Tm4Pt17Al3 in P4/mmm, element: Al | r²SCAN, with a core hole | mean Al 2p3/2 binding energy with a core hole: 73.26 eV | range of the Al 2p3/2 binding energies over the sites: 0.33 eV